DFT results

SrCuSbF [P4/nmm]; DFT-PBEsol; bulk modulus K: 60 GPa
NbPdGa [I4mm]; SevenNet-l3i5 (machine-learned potential); bulk modulus K: 141 GPa
ordered Mg₀.₂₅Hg₀.₇₅S [P-43m]; DFT-r2SCAN; bulk modulus K: 59 GPa
In₂Ga₂P₃Sb [Amm2]; DFT-HSE06; bulk modulus K: 67 GPa
Li₂TlInI₄ [P2/m]; DFT-PBEsol; bulk modulus K: 20 GPa
Fr2PI4Br [I4mm]; PBE0; bulk modulus K: 7 GPa
MgCdZn2Te4 [P-42m]; PET-MAD-S 1.6+D3(BJ) (machine-learned potential); bulk modulus K: 44 GPa
ZrNi₆Si₄ [P-6m2]; DFT-PBEsol; bulk modulus K: 206 GPa
YVO₄ [I4₁/amd]; PET-OMAD-S (machine-learned potential); bulk modulus K: 133 GPa; vs measured: bulk modulus = 138 GPa
W₂VC₂Si [Cm]; DFT-PBEsol; bulk modulus K: 234 GPa
Mg₆In₂N [P4/mmm]; MACE-MPA-0 (machine-learned potential); bulk modulus K: 50 GPa
LaSc₂F₃At₆ [Cm]; PET-MAD-S 1.6+D3(BJ) (machine-learned potential); bulk modulus K: 30 GPa
FrKBr₂ [R-3m]; DFT-PBEsol; bulk modulus K: 13 GPa
NbSiBi [P4/nmm]; DFT-PBEsol; bulk modulus K: 126 GPa
ordered Mg₀.₇₅Cd₀.₂₅O [Cmmm]; SevenNet-0 (machine-learned potential); bulk modulus K: 148 GPa
LiSrAs [P4/nmm]; DFT (LDA); bulk modulus K: 48 GPa